First-principles data

Ge on Si's site near the interface of SiO2 on Si0.75Ge0.25(110) strained to Si, 1.1 Å into the amorphous SiO2 from interface 1, at a site bonded to 4 O; DFT-r2SCAN (remark: one site in one model; shallow levels aren't counted); stable charge across the gap of Si0.75Ge0.25 0.00 e